Simulation summary

Formula; Space group; Functional; Remark; Electron effective mass [m_e]
rhombohedral HgCd6SeTe6; #160; HSE06; -; 0.09
orthorhombic CsZnI3; #36; r2SCAN+D3(BJ)-ATM; -; 0.38
hexagonal KIF2; #194; vdW-DF3-opt1; -; 0.82
Ca4SnN4; P-1; PBEsol; -; 0.27
orthorhombic ScGa2AlN4; #25; TASK; -; 0.32
tetragonal Al2SnSe; #122; r2SCAN; doubtful; 0.11
orthorhombic ZnSn3O4; #25; LDA; -; 0.45
tetragonal YGaN2; #115; PBEsol; -; 0.22
MgSn2GeO4; I4mm; r2SCAN+rVV10; -; 0.81
orthorhombic SbN2F5; #71; PBEsol+D3; doubtful: it relaxed to a cell whose proportions differ from the given one's by over 8%; 1.53
rhombohedral Zn3Ga2O6; #160; PBEsol; -; 0.18
monoclinic Ca4PCl5; #12; r2SCAN; -; 0.57
Ag2ZnSnS3Te; Cm; HSE06; -; 0.15
Ca2SnSe3; P-3m1; LDA; -; 0.21
Ag2AuTlTiO4; P-42m; mBEEF; -; 0.71
NaBiZr2O6; Imm2; PBEsol; -; 0.72
Pb2Zn3S2Se3; R3m; HSE06; -; 0.68
Ca3Nb2O8; C2/m; PBEsol; -; 0.59
Mg4CdS5; R3m; TM; -; 0.27
monoclinic ScBi2AsSe4Te2; #8; LDA; -; 0.28
monoclinic Zr2TiS3H3Cl3; #8; HSE06+D3(BJ); -; 1.35
monoclinic K2ScSbTe3S; #6; r2SCAN+rVV10; doubtful; 0.36
monoclinic ZrS2Br2; #12; r2SCAN+D3(BJ); doubtful; 1.82
tetragonal Cs2HgGeSe4; #121; SCAN+rVV10; doubtful; 0.50
orthorhombic MgSiAsP; #24; r2SCAN; -; 0.34
monoclinic BaSr3AsSbBr2; #6; HSE06; doubtful; 0.35
ScGe2NbO8; I-4; r2SCAN; doubtful; 6.00
hexagonal Rb5NaH6; #189; optB88-vdW; -; 0.62
orthorhombic Au3NbSe2Te2; #35; r2SCAN; -; 0.33
orthorhombic InGa3AlN5; #44; r2SCAN; -; 0.18
orthorhombic Ba2InAlO5; #74; PBEsol; -; 0.29
rhombohedral ordered PbS0.2Te0.8; #160; HLE17; -; 0.56